Simulation summary

| crystal | space group | case | functional | remark | result |
|---|---|---|---|---|---|
| otherwise H-covered Si(001)-2×1, with its top layer of Ge | - | band of the symmetric B-H stretch of BH2 bonded to two Ge (one mode per cell) at the reacting site after the step B2H6(g) → BH3* + BH3(g) (at the two atoms of one dimer (bare Ge and bare Ge)), 2.4 nm² cell | GGA-PBEsol | the product may have lower forms | ⟨d⟩ of the stretching bonds 1.208 Å |
| InGaZnO₄ in a low-density amorphous state at 4.75 g/cm³ | - | Ga atom (bonded to 4 O; 3.43 Å from the defect) at interstitial H (charge -1; as H on metal; nearest metals Ga at 1.5 Å, In at 3.0 Å, Ga at 3.2 Å, Ga at 3.4 Å and Ga at 3.5 Å) | HSE06 on r²SCAN geometries | such values missed their lab check; a learned potential made the glass; usually not the lowest form at this charge | ⁷¹Ga QCC (C_Q) -16.4 MHz |
| C₂H₅* → CH₃* + CH₂* on Al/Ir-terminated IrAl(110) | - | - | optB88-vdW//rev-vdW-DF2 | not checked against measurements | reaction energy at infinite separation of the adsorbed species 0.46 eV |
| TaN (tantalum(III) nitride) | P6̄2m | F trapped at a vacancy of N, F next to 5 Ta, including the vacancy's formation, F taken from HF with release of H2, removed N referred to the pure element | r²SCAN | not checked against measurements | E_sol (no ZPE) 5.22 eV; E_sol (with ZPE) 5.15 eV |
| amorphous HfO₂ surface bearing 6.7 OH groups per nm² | - | reaction [C4H9O3P]H* + Hf(MeCp)2Me(OMe) → [C4H9O3P]Hf(MeCp)2(OMe)* + CH4 (Hf(MeCp)2Me(OMe) = methoxo(methyl)bis(methylcyclopentadienyl)hafnium) at a full inhibitor layer of butylphosphonic acid (bound by BuPO3H2 + OH* → PC4H10O3* + H2O; 3.3 per nm²), less one molecule per cell,, 1.19 nm² cell | r²SCAN+rVV10 | not checked against measurements; one patch of a glass that a learned potential made | final-state energy with products adsorbed, relative to reactants at infinite separation -2.31 eV; reaction energy to the fully separated products, referenced to the separated reactants -2.09 eV |
| wurtzite GaN with 41.7% Er on the cation sublattice | - | stress-free, one quasi-random Ga28Er20N48 cell | r²SCAN+rVV10 | - | effective number of nearest neighbors of Ga 3.9; mean bond length around Ga 1.978 Å; effective number of nearest neighbors of Er 4.0; mean bond length around Er 2.213 Å; effective number of nearest neighbors of N 3.6; mean bond length around N 2.042 Å |
| SiC (carborundum) | P6₃mc | Mo on Si's site at the Si core of the basal 90° Shockley partial, 4H polytype, Burgers vector 1/3⟨1-100⟩, line along ⟨11-20⟩, glide plane (0001), core structure: glide set, with the double-period reconstruction, one defect per 12.3 Å of line | r²SCAN | - | nearest-neighbour distance of Mo in the bulk, charge state 0 2.03 Å; Löwdin charge of Mo in the bulk, charge state 0 0.96 e; Hirshfeld moment on the Mo atom in the bulk crystal (q = 0) 1.46 μB; relaxation volume in the bulk, charge state 0 7.7 Å3 |
| Co adatom on a free-standing 1H-WS₂ monolayer with two neighbouring V_S2 column vacancies, top and bottom S missing in each | - | where it lands | r²SCAN+rVV10 | this method missed its lab check | distance from the sheet's mid-plane 1.81 Å |
| F on O's site in a stack of amorphous HfO₂ between W(110) electrodes with 6.2 more O per nm² | - | 9.5 Å from the electrode's outer plane at interface 1, in the amorphous HfO2, at a site bonded to 4 Hf, 8.8×10¹³ per cm² | LAK | one site in one model; the charge is unsure | defect charge state with EF aligned to the electrode Fermi level 1 e |
| I loss from cyclo[C(CH₂CH₃)(SiI₃)CHCHCHCH]* to the surface, giving cyclo[C(CH₂CH₃)(SiI₂)CHCHCHCH]* + I*, on Ni/Si-terminated NiSi(111) | - | - | RPBE//rev-vdW-DF2 | the barrier may be too low, as DFT didn't follow the whole path | activation energy (Ea) relative to the adsorbed reactant state 0.65 eV; ETS − E(gas-phase reactant) 0.53 eV |
| anatase-phase TiO₂ in which 1 Ca and 2 Ta replace Ti atoms in a cell of 16 formula units | - | lowest arrangement found, stress-free, space group P1, the ideal anatase cell's axes a ≤ b, single domain at 0 K and fixed strain | DFT-LDA | the same calculation in r2SCAN+rVV10 missed its lab check; the cell is polar, so this may be a frozen ferroelectric's response | minimum eigenvalue of the total (electronic + ionic) dielectric tensor 24.9; intermediate principal static dielectric constant 53.2; maximum principal static relative permittivity 84.9 |
| gallium zinc oxide (amorphous, 5 Ga per 1 Zn) | - | O atom (bonded to 3 Ga at 1.85 to 1.99 Å), defect-free, quenched sample 2 | r²SCAN with semicore states | such values missed their lab check; a learned potential made the glass | ¹⁷O QCC (C_Q) 5.21 MHz |
| HfO₂/SiO₂ doped with Al on (001)-oriented Si | - | O atom (bonded to 2 Si at 1.63 to 1.65 Å with an angle of 147°; 1.6 Å from the defect's centre; 0.1 Å into the Si from the Si/SiO2 interface at the channel's upper face) at a Si dangling bond (backed by two Si and one O) (charge 0; spin moment 1 μB; 0.6 Å into the Si from the Si/SiO2 interface at the channel's upper face) in a stack | r²SCAN ΔSCF on HSE06 geometries | atoms' shifts narrowly missed their lab check; one small model of the interface; the mean of any spin-split line | O 1s BE shift vs. the same atom without the defect -0.08 eV |
| threefold-coordinated Si atom bonded to two Si and one O, close to the HfO₂/Si(001) interface | - | 0.6 Å into the Si from interface 2, the lower (001) face of Si against HfO2, total charge 0, reaction: Si• + H2 → Si-H + H | HISS | one path at one site in one model; the released atom ends up bonded, not free; the same calculation in HSE06 missed its lab check | Ea,fwd 0.74 eV; reverse reaction barrier 0.69 eV; energy difference between final and initial states, E_f − Ei 0.05 eV |
| reaction HI* + O* → OH* + I* on Si-terminated MnP-type RhSi(011) (axes b < a < c) | - | - | rev-vdW-DF2 | this method missed its lab check; probably too high; no saddle, as the path falls straight to the products; the top lies below the separated reactants or products | peak energy of the proposed reaction pathway with respect to the separately adsorbed reactants -0.03 eV |
| wurtzite gallium mononitride | P6₃mc | In at the Ga position (In_Ga), in its lowest form at each charge | HSE | not checked against measurements | relaxation volume of the defect with charge 0 7.3 Å3; formation energy sensitivity to equibiaxial tensile strain in the (001) plane for the defect with charge 0, ∂E_form/∂ε -141 meV/%; strain derivative of the defect formation energy under uniaxial tension along [100], charge state 0 -48 meV/% |
| Pca2₁ Hf₀.₅Zr₀.₅O₂ with 12.5% Nb on cation sites and 6.25% N on anion sites | - | stress-free, one quasi-random Hf14Zr14Nb4O60N4 cell, single domain, axis 1 the long one and 3 along the polarization as counted from fluorite | r²SCAN+rVV10 | not checked against measurements | d33 -1.5 pm/V; d31 -3.9 pm/V; d32 -2.7 pm/V; d15 -4.0 pm/V; d24 8.5 pm/V; piezoelectric strain coefficient d33,f of a laterally clamped film, along c -3.46 pm/V |
| Cl atom elimination from IrF₂Cl₂ upon gas-phase electron capture to leave the IrF₂Cl⁻ anion | - | - | PBE0-D3(BJ)//ωB97X-D3(BJ) | not checked against measurements; a ground state's spin is unsure | 0 K thermochemical limit for the reaction -0.31 eV |
| a-In–Ga–Zn–O with cation ratio In:Ga:Zn = 4:1:1 | - | O atom (bonded to 4 In; 3.30 Å from the defect) at interstitial H (charge +1; as a hydroxyl; nearest metals In at 2.6 Å, In at 2.6 Å, In at 2.7 Å, In at 3.2 Å and In at 3.5 Å) | r²SCAN | such values missed their lab check; a learned potential made the glass; the structure isn't a minimum in HSE06 | ¹⁷O QCC (C_Q) -1.55 MHz; EFG asymmetry parameter η 0.63 |
| MoO2Cl2 adsorbed on bare β-Mo2N(001) | - | coverage 0.69 per nm², intact | r²SCAN+rVV10 | the surface is metastable, as it has a lower form | adsorbate charge state from Bader charge analysis (net charge, electron gain negative) -1.67 e; work function shift upon adsorption 0.53 eV |
| gaseous CH2CHCHCH2 | - | 10 Pa in 100 Pa of N2 | unimolecular rate theory on PBE0-D3(BJ) | the same calculation in ωB97M-V missed its lab check on main-group rates; faster routes may be missing | log₁₀ k_uni,tot (s⁻¹), upper bound for one-step decomposition at T = 100 °C -38.3; log₁₀ k_uni,tot (s⁻¹), upper bound for one-step decomposition at T = 200 °C -26.5; log₁₀ k_uni,tot (s⁻¹), upper bound for one-step decomposition at T = 300 °C -18.8; log₁₀ k_uni,tot (s⁻¹), upper bound for one-step decomposition at T = 400 °C -13.4; conservative (lower-bound) decomposition temperature, total one-step unimolecular rate of 0.01 s⁻¹ 785 °C |
| BH₂F/Ru(0001) adsorption system | - | - | rev-vdW-DF2 | a bond is so stretched that an adsorbate may be little more than its pieces | nearest-neighbour B_ads–Ru_surf distance 2.16 Å; nearest-neighbour H_ads–Ru_surf distance 1.67 Å; B–F bond length in the adsorbate 1.34 Å |
| isolated system of one neutral hydrogen atom and one neutral nickel atom | - | lowest electronic state found, head-on collision, by centre-of-mass energy | scalar-relativistic r²SCAN | not checked against measurements | classical turning point at 1 eV 0.974 Å; classical turning point at 3 eV 0.907 Å; classical turning point at 10 eV 0.770 Å; classical turning point at 30 eV 0.601 Å; classical turning point at 100 eV 0.4196 Å; classical turning point at 300 eV 0.2814 Å |
| Ru substituting for one Co atom at a depth of 2.1 Å in Al/Co-terminated CoAl(110) | - | - | rev-vdW-DF2 | - | z(Ru) − z(top atoms of clean surface) -2.10 Å; Ru offset from the lattice site 0.04 Å; r(Ru–nearest Al) 2.49 Å; r(Ru–nearest Co) 2.81 Å; net charge on ruthenium (Bader partitioning) -2.46 e; greatest distance moved by a host atom 0.06 Å |
| MoCl₅ on H-precovered Co(0001) at one monolayer, H in fcc hollows | - | coverage 1.19 per nm², intact | r²SCAN+rVV10 | partly dissociated, with a bond stretched by over 18% | shortest interfacial Cl-Co bond, adsorbate Cl to substrate Co 2.45 Å; largest Mo-Cl bond length change upon adsorption 0.515 Å |
| perovskite SrTiO₃ supercell of 4 formula units with 2 Ti replaced by Al and 1 O removed | - | lowest arrangement found, stress-free, space group P4/mmm, pseudocubic axes a ≤ b ≤ c | DFT-LDA | the same calculation in r2SCAN+rVV10 missed its lab check; omits the quantum motion that keeps real SrTiO3 non-polar | frequency of the a-polarised soft phonon 43 cm^-1; soft TO mode frequency for E ∥ b 43 cm^-1; polar soft-mode frequency ωSM along c 124 cm^-1; Δε_soft/ε_ion along a 0.18; fractional soft-mode contribution to ε_ion along b 0.18; c-axis soft-mode contribution normalized to the c-axis ionic dielectric constant 0.67 |
| a Si dangling bond (backed by three N) near the interface of Si3N4 on the polar faces of Al0.25Ga0.75N | - | 1.0 Å into the amorphous Si3N4 from interface 2, the N face, (000-1), of Al0.25Ga0.75N against Si3N4 | r²SCAN | one site in one model; one charge is only metastable; the same calculation in HSE06 missed its lab check | thermodynamic charge transition level ε(0/-1) referenced to the Al₀.₂₅Ga₀.₇₅N valence band maximum 2.93 eV |
| C49 titanium disilicide | - | - | RPBE | not checked against measurements | product of bulk resistivity and electron mean free path for current along a, with constant mean free path 19.8 ×10⁻¹⁶ Ω m²; (ρ₀λ)_b, constant mean free path 41.7 ×10⁻¹⁶ Ω m²; resistivity–mean free path product for transport along c, constant-λ approximation 19.1 ×10⁻¹⁶ Ω m²; orientation-averaged ρ₀λ figure of merit in the constant-mean-free-path approximation 23.6 ×10⁻¹⁶ Ω m² |
| 4H polytype of SiC (P6₃mc) with antimony substituted for 2.08% of its carbon atoms (1.0×10²¹ dopants per cm³) | - | periodic array of neutral dopants, site beside 4 Si (hexagonal), at the undoped r2SCAN lattice, site symmetry 3m, no spin-orbit coupling | HSE06 on r²SCAN geometries | not checked against measurements; another form is close in energy, and other methods may prefer it | rms electron–impurity matrix element times supercell volume at momentum transfer 1.18 Å⁻¹, 0.00 eV from the band edge 100 eV Å³ |
| Bi atom inserted into amorphous Si₃N₄ | - | charge +3, mean over cells' lowest sites | r²SCAN | a learned potential made the glass; the guest binds to a flaw of the glass in some cells | Bader partial charge of bismuth 1.69 e; total spin moment of the cell 0 μB |
| SrRuO₃/t-PbTiO₃ (P4mm)/SrRuO₃ (001) junction with SrO-terminated electrodes at zero bias (short circuit) | - | 13 cation planes thick, ending in TiO2, cubic perovskite SrRuO3 strained to fit the film, abrupt single-domain model, polarity named as it started | PBEsol on r²SCAN+rVV10 geometries | not checked against measurements; the film lost most of its polarization as it relaxed; sensitive to spin; a band edge may be pinned at the Fermi level | E⊥ in the film (normal to the film plane, negative if opposing P) -2.0 MV/cm |
| organosilicate glass (SiCOH) with CH3/Si = 2/3 (Si₂₇C₁₈O₄₅H₅₄ model) | - | reaction Si-O + NH3 → Si-NH2 + H-O of one molecule with one Si-O bond, at one 1.61 Å bond picked as typical, with the attacked Si bonded to 4 O, and the leaving O to 2 Si at an angle of 145° to the bond, at the transition state | r²SCAN+rVV10 | the glass is a bond-switching model | net Bader charge of the silicon atom under attack 3.23 e; partial charge (Bader) on the leaving O -1.54 e; net atomic charge of the molecule's N from Bader analysis -1.51 e; Bader charge on the transferred H atom 0.58 e |